r2SCAN+SOC gives a neutral vacancy on the Te sublattice (site 1 of 6) in CdTe<sub>6</sub>Zn<sub>5</sub> (P1, triclinic) (24-atom cell, from the pure elements) (remark: doubtful: it includes the strain energy of another functional's geometry) an E<sub>form</sub> of 3.32 eV.
DFT (PBE) predicts that a neutral H interstitial defect in 3C-GaP (32-atom cell, Ga-rich) has an E<sub>form</sub> of 1.99 eV.
AM05 gives a neutral vacancy on the Si sublattice in N<sub>2</sub>OSi<sub>2</sub> (Cmc2<sub>1</sub>, orthorhombic) (30-atom cell, from the pure elements) (remark: doubtful: it includes the strain energy of another functional's geometry) an E<sub>form</sub> of 12.89 eV.
MACE-MPA-0 (machine-learned potential) gives a neutral vacancy on the O sublattice (site 3 of 4) in NbO<sub>8</sub>TaY<sub>2</sub> (C2, monoclinic) (24-atom cell, from the pure elements) an E<sub>form</sub> of 6.22 eV.
MACE-MPA-0 (machine-learned potential) gives neutral Ti on the Si site (10-fold site) in NiSi<sub>4</sub>Ti (R-3m, rhombohedral) (24-atom cell, from the pure elements) an E<sub>form</sub> of -0.04 eV.
DFT (PBE) predicts that neutral Mo on the Te site (next to 3 Mo) in MoTaTe<sub>4</sub> (P-6m2, hexagonal) (24-atom cell, from the pure elements) (remark: doubtful: it includes the strain energy of another functional's geometry) has an E<sub>form</sub> of 3.85 eV.
r2SCAN meta-GGA predicts that a neutral vacancy on the N sublattice in MoN (P6<sub>3</sub>/mmc, hexagonal) (under -0.8% of biaxial strain in the (0001) plane, 32-atom cell, Mo-rich) has an E<sub>form</sub> of 0.52 eV.
MACE-MPA-0 (machine-learned potential) gives a neutral vacancy on the Al sublattice in Al<sub>2</sub>CaO<sub>6</sub>Sr (P4/mmm, tetragonal) (30-atom cell, from the pure elements) an E<sub>form</sub> of 11.93 eV.
rVV10 gives a neutral Mo-on-Te antisite (site 2 of 4) in WMo3Te8 (Pmm2) (24-atom cell, from the pure elements) an E<sub>form</sub> of 3.85 eV.
DFT (PBE) gives a neutral O interstitial in RhPb2 (I4/mcm) (24-atom cell, Rh-rich) an E<sub>form</sub> of -0.74 eV.
r2SCAN+rVV10 predicts that neutral Mo on the Se site in MoSSe (P-6m2, hexagonal) (24-atom cell, from the pure elements) has an E<sub>form</sub> of 4.75 eV.
SevenNet-l3i5 (machine-learned potential) gives neutral Ga on the Al site in AlGaNa<sub>2</sub>O<sub>4</sub> (C2/m, monoclinic) (32-atom cell, from the pure elements) an E<sub>form</sub> of 2.85 eV.
SCAN gives a neutral Sb vacancy in SnBiSbSe4 (R3m) (28-atom cell, from the pure elements) (remark: doubtful: it includes the strain energy of another functional's geometry) an E<sub>form</sub> of 1.21 eV.
DFT (PBEsol) gives a neutral vacancy on the Sn sublattice in CoCu<sub>2</sub>S<sub>4</sub>Sn (I-42m, tetragonal) (32-atom cell, from the pure elements) an E<sub>form</sub> of 2.08 eV.
DFT-LDA gives a neutral O interstitial in LaPd2Ge2 (I4/mmm) (25-atom cell, from the pure elements) (remark: doubtful: it includes the strain energy of another functional's geometry) an E<sub>form</sub> of -2.84 eV.
SevenNet-l3i5 (machine-learned potential) gives a neutral H vacancy in HAlO2 (Pmn21) (32-atom cell, from the pure elements) an E<sub>form</sub> of 2.59 eV.
DFT (PBE) predicts that a neutral vacancy on the Cu sublattice (site 1 of 2) in Cu<sub>2</sub>MgSnTe<sub>4</sub> (I-4, tetragonal) (32-atom cell, from the pure elements) has an E<sub>form</sub> of 0.50 eV.
DFT (PBE) gives neutral P on the As site in AsGa<sub>2</sub>P (P-4m2, tetragonal) (32-atom cell, from the pure elements) an E<sub>form</sub> of -0.15 eV.
DFT (PBE) predicts that a neutral vacancy on the Al sublattice (site 2 of 2) in Al<sub>2</sub>B<sub>3</sub>N<sub>5</sub> (Cm, monoclinic) (30-atom cell, from the pure elements) (remark: doubtful: it includes the strain energy of another functional's geometry) has an E<sub>form</sub> of 6.33 eV.
DFT (PBEsol) gives neutral Si on the Co site in CoNiSi<sub>2</sub> (Pmn2<sub>1</sub>, orthorhombic) (under -1.5% of biaxial strain in the (100) plane (on the ordered crystal's own axes), 32-atom cell, from the pure elements) an E<sub>form</sub> of 2.18 eV.
DFT (PBEsol) gives a neutral vacancy on the Sc sublattice in AlO<sub>3</sub>Sc (R-3, rhombohedral) (40-atom cell, from the pure elements) (remark: doubtful: it includes the strain energy of another functional's geometry) an E<sub>form</sub> of 12.77 eV.
DFT (PBEsol) gives a neutral O vacancy (next to 1 Mo) in WMoO6 (P4mm) (32-atom cell, from the pure elements) an E<sub>form</sub> of 2.89 eV.
DFT (PBEsol) predicts that a neutral vacancy on the C sublattice in CHf<sub>2</sub>Sn MAX phase (P6<sub>3</sub>/mmc, hexagonal) (32-atom cell, from the pure elements) has an E<sub>form</sub> of 3.46 eV.
SevenNet-l3i5 (machine-learned potential) predicts that a neutral vacancy on the O sublattice in alpha-cristobalite O<sub>2</sub>Si (24-atom cell, O-rich) has an E<sub>form</sub> of 5.26 eV.